formula & symmetry & case & theory & lithium interstitial migration energy along the most favorable pathway (HSE06) [eV] \\
\hline
Cr2CaO4 & Cmcm & ion: Li, by: interstitial, directions: 1 & HSE06 (on a learned potential's structures, which DFT didn't relax again where its forces were small, with any size correction from that potential's own relaxations, and in HSE06's lattice) & 2.12 \\
Y3CaNa3O7 & R3 & ion: Li, by: interstitial, directions: 1 & HSE06 (on a learned potential's structures, which DFT didn't relax again where its forces were small, with any size correction from that potential's own relaxations, and in HSE06's lattice) & 0.85 \\
double perovskite La2LiSbO6 & - & ion: Li, by: interstitial, directions: 1 & HSE06 (on a learned potential's structures, which DFT didn't relax again where its forces were small, with any size correction from that potential's own relaxations, and in HSE06's lattice) & 1.07 \\